Computed values

## BaNpO₄ [Pbcm]
the RPA on the spins' coupling (on r²SCAN+U's orbitals) results
remark: too small to rank the orders
RPA energy gain of ferromagnetic over antiparallel alignment: 2 meV per magnetic atom